First-principles data

| compound | space group | system | functional | remark | ionisation energy [eV] |
|---|---|---|---|---|---|
| Ga3TeSeS | Cm | sheet, 2 layers | MS1 | doubtful | 5.01 |
| IrSiTe | P21/c | (100) surface, 5.8 Å film | TASK | - | 5.24 |